DFT results

compound  space group  system  theory  result
tetragonal InAgMg2Se4  I-42m  +1.5% biaxial strain in (100), no Poisson relaxation  r2SCAN meta-GGA  calculated smallest direct gap 1.593 eV
tetragonal Al3Rh2Mn  P4/mmm  -  DFT (PBEsol)  density 7.350 g/cm³; mean distance to the nearest neighbour 2.549 Å; lattice constant a 2.935 Å; lattice constant c 8.963 Å; mean distance from the Rh site to its 8 nearest neighbours 2.566 Å